Calculated properties

crystal	symmetry	case	method	magnetization M [μB per atom]
orthorhombic Ag2CrGaF8(010) surface	Cmmm	t_film = 3.8 Å	HISS	0.25
LaCrOSe2	C2/m	(010) surface, 7.7 Å film	hybrid DFT (HSE06)	0.70
cubic TiMnRhGe(110) surface	F-43m	t_film = 8.4 Å	BEEF-vdW	0.30
monoclinic Sc2V2O7(010) surface	C2/m	t_film = 4.4 Å	DFT (r2SCAN)	0.18